First-principles data

Task: estimate the r2SCAN shifted to the HSE06 gap result for monoclinic Ti₂InKO₆ (C2/c, monoclinic).
Answer: refractive index at long wavelengths 1.89, electronic permittivity 3.59, refractive index at 589 nm 1.93, birefringence at long wavelengths 0.065, birefringence at 589 nm 0.071 and Abbe number 33

Q: What does r²SCAN give for tetragonal Ir₂NiMn (I4/mmm, tetragonal)?
A: The energy of formation is -0.20 eV per atom.